MACE-MPA-0 (machine-learned potential) run on GaNb₄Te₈ (space group F4̄3m) (remark: without LO-TO splitting) finished: highest zone-center phonon = 204 cm⁻¹